DFT results

compound & symmetry & case & theory & result \\
\hline
Ta4C3 & R3m & (0001) surface, ending in Ta over C and, on the other side, ending in Ta over C, Ta and C & DFT (r2SCAN) & average surface energy of the two slab faces 2.81 J m⁻²; mean direction-averaged surface stress (tensile positive) 2.2 N/m \\
Ge5Si11(031) & P1, no. 1 & outermost layer Ge5Si11, subsurface Ge5Si11 & DFT (r2SCAN) & average surface energy of the two slab faces 1.50 J m⁻²; mean direction-averaged surface stress (tensile positive) 0.4 N/m \\
Y3GaS6(111) & Cmc21, no. 36 & outermost layer Y, subsurface S and, on the other side, outermost layer GaS, subsurface S & DFT (r2SCAN) & average surface energy of the two slab faces 0.72 J m⁻²; surface LUMO depth below the bulk conduction band minimum 0.52 eV; mean direction-averaged surface stress (tensile positive) 0.4 N/m \\
Ca2Cu5Al5 & Pmmm & (001) surface, ending in CaAl over Cu and, on the other side, ending in Cu over 2 Al & DFT (r2SCAN) & average surface energy of the two slab faces 1.21 J m⁻²; mean direction-averaged surface stress (tensile positive) 0.8 N/m \\